Task: estimate the HSE06@PBE result for ZnAl2ZrN4 [Pm] (at 9 GPa).
Answer: calculated energy band gap 3.94 eV

Task: estimate the WC result for Cu2PbNP [P4/mmm] (at 4 GPa).
Answer: mean atomic volume 15.1 Å³ per atom

Q: What does GGA-PBEsol give for CuAu-ordered GaAs0.5Sb0.5 [P-4m2]?
A: The minimum optical phonon frequency ω_min at the Γ point (imaginary modes negative) is 58.58 1/cm.

Q: What does GGA-PBE give for inverse Heusler Fe2NiSi (at 20 GPa)?
A: The D(E) averaged from about 0.2 eV below to about 0.2 eV above EF is 0.982 states/eV per atom, the average Fermi velocity is 2.787 10⁵ m/s, the degree of spin polarisation around EF is -49.96 % and the largest local magnetic moment (spin contribution) is 2.403 μ_B.

Task: estimate the PBEsol+D3 result for LaLuO3 (lanthanum lutetium oxide) [R-3c] (at 4 GPa).
Answer: mean atomic volume 14.0 Å³ per atom

Q: What does GGA-PBE give for Zn2SSe [R3m]?
A: The volumetric mass density is 4.600 g/cm3, the mean nearest-neighbor separation is 2.388 Å, the a-axis lattice constant is 3.951 Å, the unit cell dimension c is 19.37 Å and the minimum distance from Zn to any other atom is 2.355 Å.

Task: estimate the GGA-PBEsol result for ZrSiO4 (zirconium silicate) [P63mc].
Answer: a-axis lattice constant 5.829 Å, unit cell dimension c 9.493 Å, volumetric mass density 2.179 g/cm3 and mean nearest-neighbor separation 1.678 Å
Experiment gives ZrSiO4 (phase not stated) a density of 4.56 g/cm³ (theoretical density).

Task: estimate the GGA-PBE result for PbZnTe2 [P-4m2].
Answer: volumetric mass density 5.730 g/cm3, mean nearest-neighbor separation 2.828 Å, a-axis lattice constant 4.616 Å, unit cell dimension c 7.178 Å and mean distance between the lead site and the 4 closest atoms 3.156 Å

Q: What does GGA-PBE give for a sheet of GeBi2Te4?
A: The average in-plane Young's modulus Y2D is 76.77 N/m.

Q: What does GGA-PBE give for Hf2TiVS8 [Pm]?
A: The mean atomic volume is 22.4 Å³ per atom.

Q: What does PBE0@PBE give for W2S3Te [P3m1] (+0.5% uniaxial strain along [1-100])?
A: The calculated smallest valence-to-conduction band gap at the same k-point is 2.267 eV.

Q: What does GGA-PBE give for K2FeCoSe4 [C2] (+2.4% biaxial strain in the (001) plane)?
A: The longest Se–neighbour distance in the first coordination sphere is 2.336 Å and the strain component in the direction normal to (001) is -0.807 %.

Task: estimate the SevenNet-0 (machine-learned potential) result for PbAl2HfO6 [R32].
Answer: minimum optical phonon frequency ω_min at the Γ point (imaginary modes negative) -231.2 1/cm

Q: What does DFT-LDA give for GaAlB2N4 [P3m1] (at 8 GPa)?
A: The calculated energy band gap is 1.00 eV.

Q: What does r2SCAN+rVV10 give for InAlO3 [Pm-3m] (on the lattice of YAlO3)?
A: The D(E) averaged from about 0.2 eV below to about 0.2 eV above EF is 0.167 states/eV per atom.

Q: What does MACE-MPA-0 (machine-learned potential) give for Sr3Ti2SnO9 [P4/mmm]?
A: The mean atomic volume is 12.8 Å³ per atom.